- Al2B5N7 (R3m), Zn substituting for B (site 2 of 5), 5% Zn: DFT-PBEsol (remark: doubtful) M_tot per cell 0.122 μB, maximum site-projected spin moment 0.021 μB
- Sr2ZnNSb (P2_1/m), point defect Cd_Zn, 1-in-8 replacement: DFT-r2SCAN energy of substitution 0.73 eV
- BaSnO3 (R-3), (11-20) surface, 11.4 Å film: DFT-PBEsol ionization potential (IP) 5.68 eV; vs experiment: BaSnO3 (Pm-3m): ionisation energy = 7.01 eV
- Cu2STe (110) (I-42d), 7.7 Å thick layer: DFT-r2SCAN electronic density of states near the Fermi level (within about 0.2 eV) 0.499 states/eV per atom
- TiV3 (Fm-3m), point defect Hf_Ti, 1-in-8 replacement: r2SCAN+SOC energy of substitution 0.42 eV
- Ba2ZnO2Cl2 (C2/m), point defect Sb_Zn, 1-in-6 replacement: PBEsol+D3(BJ) (remark: doubtful: it includes the strain energy of another functional's geometry) energy of substitution 2.47 eV
- HP3-SiS2, point defect Rh_Si, 1-in-8 replacement: WC calculated max. energy gap near EF 1.390 eV, calculated energy gap between occupied and unoccupied states 0.000 eV
- MnFe3 (P6_3/mmc): TM net magnetization 2.95 μB per atom
- Mg4La5Al (P4/mmm): DFT (LDA) electronic density of states near the Fermi level (within about 0.4 eV) 1.017 states/eV per atom
- BH3S (Pmc21), Se substituting for S, 1 in 12: rVV10 (remark: doubtful: the cell isn't fully relaxed) energy of substitution 0.84 eV
- Pd5BiSe2 (I4/mmm), 2D sheet, 3-layer-thick film: HSE06+D3(BJ) calculated bandgap 0.00 eV
- Y8As3Te4S (R-3m), point defect S_Te⁰ (site 1 of 2), 32-atom host supercell: SCAN+rVV10 electronic density of states near the Fermi level (within about 0.4 eV) 0.367 states/eV per atom
- Sn3SiSe6O2 (C222): DFT-r2SCAN ΔEf -0.47 eV per atom
- Sc3GaAl2N6 (Pm), point defect V_N⁰ (site 6 of 6), 24-atom host supercell: r2SCAN+SOC calculated max. energy gap near EF 0.954 eV, calculated energy gap between occupied and unoccupied states 0.000 eV
- Na6H2ClF3 (Cm): HSEsol ΔE_mix vs. P-3m1 Na3HF2 and P-3m1 Na3HCl2 39.64 meV atom⁻¹
- SrPdF6 (R-3), point defect Sr_i⁰, 32-atom supercell, elemental reference states: DFT-PBEsol defect formation enthalpy ΔHf -6.38 eV